Computed values

## Mn2CoFe3 (P-3m1, trigonal)
DFT-PBEsol results
energy of mixing from CoFe and MnFe in the Pm-3m structure: 49.38 meV/atom